Compound  Symmetry  Theory  Result
monoclinic Tm2Fe2Si2C  No. 12  DFT-r2SCAN  average Bader charge of Tm 1.66 e; average Bader charge of Fe -0.19 e; average Bader charge of Si -0.73 e; average Bader charge of C -1.49 e
Sr3MnSnO7  I4mm  r²SCAN+U  formation energy per atom -2.62 eV atom⁻¹